PBE0-D3(BJ)//ωB97X-D3(BJ) run on gas-phase oxidative addition Rh(C2H4)(acac) + CH4 → RhH(C2H4)(acac)(CH3), acac = pentane-2,4-dionate, acac: acetylacetonate (remark: the same calculation in ωB97M-V missed its lab check on transition metals' reaction enthalpies) finished: Δ_rH(298 K) = -12.7 kJ/mol
rev-vdW-DF2//r²SCAN+rVV10 run on B2H6/hydroxylated wz-ZnO(0001) with a bridging OH coverage of 5.6 nm⁻², coverage 0.92 per nm², reacted: 1 of its B on 1 O, 1 of its H on 1 Zn, rearranged, and in the adsorbate 1 B-H bond opened, and in the surface 4 Zn-O bonds opened (remark: not checked against measurements; the slab has an unscreened polarization field; other products may be lower) finished: energy of reactive adsorption from the gas phase, negative for exothermic adsorption = -1.48 eV
PBEsol on HSE06 geometries run on HfSiO4 (hafnium silicate) in I4_1/amd, Hf-site Ti neighboring a H interstitial defect, charge 0, spin 1/2, about C1 symmetry, nucleus: Si with 4 O at 1.60 to 1.69 Å, 3.86 Å from the atom with the most spin finished: site spin magnetisation (Voronoi-cell integration) = 0.001 electrons
RPBE on r²SCAN+rVV10 geometries run on (001)-oriented polar orthorhombic Hf0.5Zr0.5O2 (space group Pca2_1) between short-circuited (110)-oriented tungsten electrodes, 8 cation layers thick, ordered alloy, bcc W strained to match the film, abrupt interfaces, single domain, polarization relative to cubic fluorite, 1/2 extra N per outermost cation at the top interface, P pointing toward that interface (remark: not checked against measurements) finished: top-interface n-type SBH change from its stoichiometric value = -0.06 eV
LDA run on an SnS-type monolayer of SiSe, relaxed from a polar start (remark: not checked against measurements; the polarization's branch is taken from another method; another form is lower than the polar one) finished: in-plane dipole moment per unit area (2D polarization) = 372 pC/m, Z_eff per metal atom over its polar displacement = 6.3 e
LAK on r²SCAN geometries run on amorphous ternary oxide containing indium and gallium in a mole ratio of 1 to 5, O atom (bonded to 3 Ga at 1.83 to 1.86 Å), quenched sample no. 8, free of defects (remark: such values missed their lab check; a learned potential made the glass) finished: oxygen-17 quadrupolar coupling C_Q = 4.58 MHz
r²SCAN+rVV10//rev-vdW-DF2 run on reaction Ni(tmeda)(C2H5)Cl* → Ni(tmeda)Cl* + C2H5* on Ni(111), tmeda: tetramethylethylenediamine (remark: this method puts whole depositions too far uphill) finished: ΔE_rxn (species adsorbed separately) = -0.85 eV
rev-vdW-DF2 run on SiH3OCH3(ads) → CH3O(ads) + SiH3(ads) on ZrSi2(021) (Si termination, axis order c < a < b) (remark: not checked against measurements) finished: ΔE_rxn (species adsorbed separately) = -1.23 eV